DFT results

Crystal; Space group; System; Functional; Remark; Result
α-GaN; -; Ga-site Tc, overall spin moment 2 μB when the defect charge is +2, 1 μB when it is +1; DD-r2SCAN; such values missed their lab check; "vertical optical emission energy, conduction band to defect, charge +2 before capture 1.35 eV; vertical optical transition energy for electron ionization at q = +1 2.43 eV; vertical optical emission energy, defect to valence band, charge +1 before capture 1.26 eV; vertical hole photoionization energy of the defect in charge state +2 2.34 eV"
antipolar orthorhombic Pbca ZrO2 with a strontium cation fraction of 9.38% and a compensating oxygen-vacancy concentration of 4.69% of O sites; -; σ = 0, single SQS configuration, Zr29Sr3O61; r2SCAN+rVV10; not checked against measurements; "shortest pseudocubic lattice parameter 5.067 Å; intermediate axis length of the pseudocubic unit cell 5.174 Å; longest pseudocubic lattice parameter 5.295 Å"
CH3CH2CH3 adsorbed on the Si-terminated TiSi(210) surface (b < c < a); -; -; rev-vdW-DF2; this method missed its lab check; "binding energy to the surface (negative if bound) -0.44 eV; formation energy (reference species: CH4(g), H2(g)) 0.90 eV"
otherwise unpassivated Si(001)-(2×1); -; "reaction Ge2H5* → GeH2* + GeH3* (decomposition of an adsorbed fragment; the group's GeH3 moves to a surface Si atom that is bonded to its site, and its Ge atom bonds to a surface Si atom that is bonded to its site) at neighbouring atoms of two dimers in one row (Si-Ge2H5 and Si-H), 2.36 nm² surface cell"; RPBE//r2SCAN+rVV10; not checked against measurements; ΔEr to the product at the lowest-energy site found -0.89 eV
interstitial Y impurity in hydrogenated silicon nitride dielectric (amorphous SiN:H, [H] = 20 at.%); -; q = 0, ensemble mean over amorphous models, lowest-energy site in each; DD-PBE0 on r2SCAN geometries; "not checked against measurements; the glass is a bond-switching model; the guest binds to a flaw of the glass in some cells"; formation energy with μ_Y set to the energy of an isolated Y atom -4.70 eV
reaction O2* → 2 O* on Si-terminated hexagonal MoSi2(10-11); -; -; RPBE//rev-vdW-DF2; it probably has a faster way to split; "Ea from the adsorbed reactant 0.02 eV; ETS relative to the gas-phase reactant -2.20 eV"
additional Mo atom in organosilicate glass (SiCOH) containing one CH3 group for every three Si; -; q = 0, ensemble mean over amorphous models, lowest-energy site in each; r2SCAN meta-GGA; "not checked against measurements; the glass is a bond-switching model"; "heat of solution relative to bulk Mo 4.82 eV; formation energy with μ_Mo set to the energy of an isolated Mo atom -0.80 eV"
the aqueous oxidation of the Si-Si bond of SiH3-SiH3 (a cluster model of silicon) by HO2⁻; -; 3 further explicit waters, etchant at 1 mol/L, multistep oxidation; PBE0-D3(BJ)/SMD//B3LYP-D4; "this method missed its lab check; the change with temperature is unreliable"; log10 of the per-bond transition state theory rate in s⁻¹ at 80 °C in 1 M etchant 5.0
anatase TiO2:Sc,Sb (2 Sc and 2 Sb at Ti sites, 8-formula-unit cell); -; space group P2221, lowest-energy configuration sampled, fully relaxed at zero pressure, a ≤ b in the parent anatase frame, single domain, strain held fixed, 0 K; r2SCAN+rVV10 with PBEsol's Born charges and ε∞; this method missed its lab check; "lowest eigenvalue of ε(0) 17.6; middle eigenvalue of ε_static 19.0; static dielectric constant εs (largest principal component) 20.4"
5-layer stack of MoS2 in AbA CaC AcA CaC AcA stacking; -; stacking sequence read from the bottom up, capital letters denote anions; HSE06 on r2SCAN+rVV10 geometries; not checked against measurements; "atom-averaged electrostatic potential of layer 2 minus that of layer 1 (counting from the bottom) 56.6 mV; atom-averaged electrostatic potential of layer 3 minus that of layer 2 (counting from the bottom) -0.1 mV; atom-averaged electrostatic potential of layer 4 minus that of layer 3 (counting from the bottom) -0.2 mV; atom-averaged electrostatic potential of layer 5 minus that of layer 4 (counting from the bottom) -6.5 mV"
a free-standing (101) film of 8 cation layers cut from polar orthorhombic (Pca21) ZrO2; -; polar axis c, with 1 H2O taken up on each face and 1 × (H⁺ taken off on the positive face and H⁺ added on the negative face) per 37 Å² cell; r2SCAN+rVV10; not checked against measurements; "mean M–(μ_2-O) bond distance on the face with positive bound charge 2.03 Å; average Bader charge of 2-fold coordinated O on the positive polar surface -1.28 e; mean M–(μ_3-O) bond distance on the face with positive bound charge 2.18 Å; average Bader charge of 3-fold coordinated O on the positive polar surface -1.33 e; avg. OH–cation bond length (CN 2, positive polar face) 2.23 Å; average Bader charge qB of OH bridging 2 cations on the positively polarised face -0.71 e"
lithium nickel nitride Li5Ni3N3; P-62m; at the r2SCAN equilibrium geometry; HSE06 hybrid DFT; -; "a-axis ρ₀λ figure of merit in the constant-mean-free-path approximation 219 ×10⁻¹⁶ Ω m²; ρ₀λ product along c (constant mean free path approximation) 3.97 ×10⁻¹⁶ Ω m²; constant-mean-free-path ρλ (harmonic mean over the three principal axes) 11.5 ×10⁻¹⁶ Ω m²"
intermetallic CuAl2; I4/mcm; isolated 2.26 nm thick (110) slab, 21-layer slab, Al-terminated on both sides, outermost Al–Al interlayer spacing 1.35 Å before relaxation; r2SCAN meta-GGA; -; density of states at the Fermi level 0.366 states/(eV atom)
Au; Fm-3m; shear plane (111), shear direction [-1-12], remaining stresses zero; r2SCAN meta-GGA; -; "bond length d of the most stretched Au–Au pair at a shear strain of 0% 2.917 Å; bond length d of the most stretched Au–Au pair at a shear strain of 1.4% 2.926 Å; bond length d of the most stretched Au–Au pair at a shear strain of 3.5% 2.941 Å; bond length d of the most stretched Au–Au pair at a shear strain of 7% 2.979 Å"
t-HfO2 (110) slab in vacuum (P42/nmc, 6 cation layers); -; indexed with a = 3.6 Å, b = 3.6 Å, c = 5.2 Å, clean slab biaxially strained by -3%; HSE06 on r2SCAN+rVV10 geometries; "this method missed its lab check; it may have no barrier to the lower form; only metastable; the k-mesh can miss a band edge"; ionisation energy from the bulk band edge (mean of both faces) 9.19 eV
magnesium oxide MgO; -; point defect Zn_Mg; r2SCAN meta-GGA; -; "unpaired-spin count for q = +1 1; unpaired-spin count for q = 0 0.0"
amorphous Si3N4 surface with 4.3 NH2 nm⁻² and 4.3 NH nm⁻²; -; "reaction [C2H3O2]* + Ru(C6H6)(chd) → [C2H3O2]Ru(C6H6)* + chd (Ru(C6H6)(chd) = (benzene)(1,3-cyclohexadiene)ruthenium) at a full inhibitor layer of acetic acid (bound by AcOH + NH2* → C2H3O2* + NH3; 4.3 per nm²), lateral cell area 1.16 nm², under 10 Pa of gas"; transition-state theory on rev-vdW-DF2//r2SCAN+rVV10; "not checked against measurements; from a constrained structure, not a true saddle; its edge-sharing tetrahedra may be unusually reactive; one patch of a glass that a learned potential made; the slab has a lower form; the true top may be higher; with estimated vibrations"; "Arrhenius activation energy for reaction from the adsorbed state (250 °C) 3.48 eV; decadic logarithm of the rate coefficient in s⁻¹ for reaction out of the adsorbed state at 250 °C -20.2; log10 of the reactive sticking coefficient at 250 °C -32.4"
a-TiO2 slab with 4.1 surface OH per nm²; -; "reaction C6H11* + H2 → C6H12 + H* at a full inhibitor layer of 3-hexyne (bound by hexyne + H* → C6H11*; 2.7 per nm²), 1.46 nm² supercell"; r2SCAN+rVV10; "this method missed its lab check on layers' densities and losses; one patch of a glass that a learned potential made"; "activation energy from the adsorbed state 3.04 eV; ΔETS (vs. separated reactants) 2.98 eV; reaction energy from the separated reactants to the adsorbed products -0.79 eV; ΔE, separated reactants → separated products -0.21 eV; reaction energy for desorption of the gaseous product 0.58 eV"
clean Cu(111) surface after addition of 18.2 H/nm²; -; recoil ejection of H from the surface, momentum imparted along the outward normal to the topmost atom, H, held to the surface by 3 H-Cu bonds, 0.66 nm² surface cell at 0 K; RPBE on r2SCAN geometries; the same calculation in r2SCAN missed its lab check on differences between elements' cohesive energies; neutral H removal energy at frozen geometry 2.08 eV
wurtzite AlN:Hf with 6.25% cation-site substitution and 2.08% of cation sites vacant for charge compensation; -; (0001) film, -3% epitaxial strain, one Al44Hf3N48 SQS supercell; r2SCAN+rVV10; -; "density (ρ) 4.058 g/cm^3; effective polar phonon frequency perpendicular to the c axis 683 1/cm; effective polar phonon frequency along the c axis 619 1/cm"
amorphous indium gallium oxide with an atomic In:Ga ratio of 2:1; -; "O atom (neighbours Ga at 1.88 Å (which has 5 O), In at 2.05 Å (6 O), In at 2.18 Å (6 O); 2.75 Å from the defect) at interstitial H (charge -1; as H on metal; nearest metals Ga at 1.5 Å, Ga at 2.6 Å, Ga at 2.9 Å, In at 2.9 Å and In at 3.3 Å)"; LAK on r2SCAN geometries; "such values missed their lab check; a learned potential made the glass; usually not the lowest form at this charge; includes a lasting rearrangement of the glass"; "¹⁷O NMR quadrupolar coupling parameter C_Q 3.66 MHz; EFG asymmetry parameter η 0.58"
elementary step HCO* + * → CO* + H* on Ir(111); -; -; RPBE//rev-vdW-DF2; -; Ea from the adsorbed reactant 0.36 eV
gas-phase dissociative electron attachment e⁻ + Si(NsBu2) → Si + NsBu2⁻; -; -; PBE0-D3(BJ)//ωB97X-D3(BJ); not checked against measurements; minimum energy thermochemically required for the reaction at 0 K 3.04 eV
Ga2O3 in the amorphous state; -; "Ga atom (bonded to 4 O; 3.40 Å from the defect) at interstitial H (charge +1; as a hydroxyl; nearest metals Ga at 2.5 Å, Ga at 2.6 Å, Ga at 2.9 Å, Ga at 3.0 Å and Ga at 3.3 Å)"; r2SCAN meta-GGA; "such values missed their lab check; a learned potential made the glass"; "⁷¹Ga QCC (C_Q) 18.4 MHz; EFG asymmetry parameter η 0.65"
CHCHC adsorbed on the Rh(111) surface precovered with 4.0 × 10^14 I atoms/cm²; -; surface cell area 1.01 nm²; r2SCAN+rVV10//rev-vdW-DF2; "the same calculation in rev-vdW-DF2 missed its lab check on clean surfaces; the slab's lower magnetic state isn't used"; "formation energy (reference species: CH4(g), H2(g)) 3.97 eV; coverage-induced change in adsorption energy from the clean surface (positive if weaker) 0.65 eV"
180° domain wall parallel to (21-30) in ZnO (wurtzite, P6_3mc); -; kinked IDB*, kink spacing 2½ cells, migrating by kink motion, +5% biaxial strain perpendicular to the polar axis; r2SCAN+rVV10; not checked against measurements; "domain wall energy 127.7 mJ/m²; domain-wall migration barrier per unit area 30.5 mJ/m²; electric field at which the barrier to whole-wall motion vanishes at 0 K 6.5 MV/cm; polarisation difference between the two domains separated by the wall 122.4 μC/cm2"
the gas-phase ion-pair formation e⁻ + PtOCl2 → PtCl2⁺ + O⁻ + e⁻; -; -; ωB97M-V//ωB97X-D3(BJ); "not checked against measurements; a ground state's spin is unsure"; minimum energy thermochemically required for the reaction at 0 K 11.44 eV
bare Ru(0001); -; "band of the Ru-O stretch of O bonded to Mo and Ru (mixed with the skeletal bend at Mo bonded to Cl, two O and three Ru; Mo-Cl stretch of Cl bonded to Mo; the higher in wavenumber of 2 such; one mode per cell) at the reacting site after the step MoO2Cl2 → MoO2Cl* + Cl*, 1.0 nm² cell"; DFT (PBEsol); the product may have lower forms; average length of the stretching bonds 2.046 Å
alpha-quartz SiO2; -; (Zr_Si + V_O) complex, +1 charge state, S = 1/2, symmetry close to C1; DD-PBE0 on HSE06 geometries; this charge is never the stable one; "integrated spin density summed over all O sites 0.25 electrons; integrated spin density summed over all Si sites 0.47 electrons; integrated spin density summed over all Zr sites 0.28 electrons"
the aqueous oxidation of the Si-Si bond of SiF2-Si on an edge of a ten-atom cage cut from silicon and capped with H, as on a (100) face (a cluster model of silicon) by H2O2; -; 3 further explicit waters, etchant at 1 mol/L, multistep oxidation; LC-ωPBE-D3(BJ)/SMD//B3LYP-D4; "this method missed its lab check; in ωB97M-V/SMD it lies below a neighboring minimum, so is no barrier from that side"; first transition-state free energy with respect to infinitely separated reactants (silicon–oxygen bond formation and hydrogen transfer, 25 °C) 34.5 kJ/mol
initially bare AlN(10-10), after adsorbing 4.3 HF per nm²; -; reaction HF(g) → HF(surface, split or whole), 0.93 nm² cell; RPBE//r2SCAN+rVV10; not checked against measurements; "mean differential reaction energy over the range from zero to this coverage -3.23 eV; mean energy change of the reaction on going from 3.2 nm⁻² to this coverage -3.32 eV"
thermal ALD of IrSi on Si-terminated IrSi(011) (axes b < a < c) from Ir(acac)3, then SiCl4, then H2; -; doses: 10 Pa for 2 s then 100 Pa for 10 s then 100 Pa for 10 s, with 5 s purges, acac: acetylacetonate; a mean-field microkinetic model on r2SCAN+rVV10//rev-vdW-DF2 (worse than guessing on published processes); "this model missed its lab check; growth from the precursor alone may be false; the model has no sink for the precursor's carbon, so any that stays limits growth; unlimited, CVD-like growth from an endless supply of gas, off the film's composition, with solid C favoured"; "net Ir GPC at 400 °C 5.5 atoms/nm²; net Si GPC at 400 °C 0.73 atoms/nm²"